First-principles data

r²SCAN+rVV10 shifted to the HSE06 gap run on Ba2PaScAs4 [P2/m, monoclinic] finished: refractive index at long wavelengths = 3.67, electronic permittivity = 13.4, refractive index at 589 nm = 3.79, birefringence at long wavelengths = 0.194, birefringence at 589 nm = 0.863, onset of direct absorption at 1 per μm = 0.67 eV